DFT results

ordered In₀.₇₅Ga₀.₂₅P₀.₅As₀.₅ (R3m) / DFT-HSE06 / calculated width of the largest electronic gap close to EF 0.674 eV / calculated energy of the lowest unoccupied state relative to the highest occupied state 0.674 eV
zeta-V₄C₃(112̄0) surface, 5.8 Å thin film / DFT-r2SCAN / average distance from each atom to its closest neighbor 1.939 angstrom / film thickness (nucleus to nucleus) 4.506 angstrom / shortest interatomic distance 1.873 angstrom
HfAgCu₄ (F4̄3m) / DFT-PBEsol / mean atomic volume 13 A^3/atom
ordered In₀.₂₅Ga₀.₂₅Al₀.₅N (Amm2), oxygen at the nitrogen position (next to 2 Al and 2 Ga), substitution level 1/32 / DFT-r2SCAN / unit-cell parameter a 3.227 angstrom / b lattice parameter 6.466 angstrom / c-axis lattice parameter 9.155 angstrom / ⟨dNN⟩ (dopant site, 4-fold coordination) 2.078 angstrom / volume change per atom 0.672 %
YHBrI (P-6m2) / rev-vdW-DF2 / unit-cell parameter a 3.895 angstrom / c-axis lattice parameter 14.67 angstrom
ordered In₀.₇₅Al₀.₂₅N (R3̄m) / DFT-r2SCAN / mean atomic volume 12 A^3/atom
Ag₁₄InSn (P4/mmm), neutral missing silver atom (site 1 of 5), 32-atom simulation cell / DFT (LDA) / DOS near EF (about ±0.4 eV) 0.298 states/eV per atom
LiCuIn₄P₂S₄ (Pmn2₁) / DFT-r2SCAN / E_form -0.7 eV atom⁻¹